With DFT (r2SCAN), we obtain for a neutral Cu vacancy in Cu2Au6Ga in P42/mnm a change of the net moment by a vacancy of 0.00 μB.
Calculations on neutral V$_{\mathrm{Mg}}$ in magnesium indium telluride (MgIn$_{2}$Te$_{4}$) in I$\bar{4}$ with DFT (r2SCAN) yield a change of the net moment by a vacancy of 2 μB.
With DFT (r2SCAN), we obtain for neutral V$_{\mathrm{Sn}}$ in ZrNiAl-type LaPdSn a change of the net moment by a vacancy of 0.00 μB.
Calculations on neutral V$_{\mathrm{La}}$ in La-Rh-In compound LaRhIn in P$\bar{6}$2m with DFT (r2SCAN) yield a change of the net moment by a vacancy of 0.00 μB.
With r2SCAN+U, we obtain for a neutral Zn vacancy in ZnMo2O4 in Fd-3m a change of the net moment by a vacancy of 2 μB.
With r2SCAN+rVV10, we obtain for neutral V$_{\mathrm{Hg}}$ in thallium mercury telluride (Tl$_{2}$Hg$_{5}$Te$_{8}$) in I$\bar{4}$m2 a change of the net moment by a vacancy of 0.00 μB.
With r2SCAN+rVV10, we obtain for a neutral S vacancy in BiCuS2 in Pnma a change of the net moment by a vacancy of 0.00 μB.
Calculations on neutral V$_{\mathrm{N}}$ in strontium titanium nitride (Sr$_{5}$Ti$_{2}$N$_{6}$) in C2/c with DFT (r2SCAN) yield a change of the net moment by a vacancy of 1 μB.